PBEsol gives Ag3Cu2NiSn2 (space group Pmm2) (-0.5% biaxial strain in the (010) plane) a density of electronic states g(E) within roughly 0.2 eV on either side of the Fermi level of 0.339 states/eV per atom and a mean in-plane stress σ∥ (positive = tensile) of -0.855 GPa. rev-vdW-DF2 predicts that trigonal ordered Sn0.5Ge0.5S2 (space group P-3m1, #164) (using the SnGeSe4 cell parameters) has a calculated bandgap of 0.35 eV. PBE gives monoclinic hafnium dioxide (space group P2_1/c, #14) (uniaxial [010] strain of +2%) an average lateral strain of -0.782 %. PBE+D3(BJ) predicts that trigonal AuInI4 (gold indium iodide) (space group P-3m1, #164) has a volume of 33.4 Å3/atom. PET-OMAD-S (machine-learned potential) gives rhombohedral ordered Hf0.4Zr0.6N (space group R-3m, #166) (uniaxial [1-100] strain of +1.2%) a total energy per atom referenced to zero strain of 1.561 meV per atom and a σ_uniaxial (tensile > 0) of 3.527 GPa. HSE06 gives monoclinic ordered Sc0.25Ga0.25Al0.5N (space group Pm, #6) (uniaxial [010] strain of +0.75%) a calculated smallest direct gap of 4.482 eV. MACE-MPA-0+D3(BJ) (machine-learned potential) gives tetragonal MgSn3O4 (magnesium tin oxide) (space group P4mm, #99) a second-order elastic constant C44 of 7.86 GPa and a VRH Poisson's ratio of 0.332. MEAM (force field) predicts that orthorhombic Co-Mn compound CoMn (space group Pmmn, #59) has a volume of 11.5 Å3/atom. TPSS gives orthorhombic ordered YGa0.5Al0.5N2 (space group Imma, #74) (Imma ordered phase, 46% dissimilar pairs) (remark: doubtful: it includes the strain energy of another functional's geometry) a ΔEf of -1.09 eV per atom. r2SCAN gives a nanosheet of germanium monophosphide a hole conductivity effective mass (directional harmonic mean) of 2.042 m_e. r2SCAN predicts that monoclinic TiSn3S4Te4 (space group C2/m, #12) ([100], [010] shear strain component = +1.8%) has a mean distance to the closest neighbouring atom of 2.645 Å, a shortest bond length from S to its first coordination sphere of 2.439 Å and a largest S–ligand distance in the first coordination shell of 2.656 Å. LDA predicts that 3R-MoSe2 (space group R3m) (-0.75% biaxial strain in the (0001) plane) has a volume of 19.1 Å3/atom.